clean c-TaN(100) with a distorted structure, surface N atom (bonded to 4 Ta, and to Al of the adsorbate; 0.3 Å above the adsorbate-free surface's top heavy atom) beside intact adsorbed AlCl3, coverage 0.65 per nm² by r²SCAN+rVV10 (remark: the thin slab distorts; the surface is metastable, as it has a lower form) -> min. N-Ta bond distance 2.18 Å, maximum bond distance r_max(N–Ta) 2.39 Å, d(N–Al_ads) 1.83 Å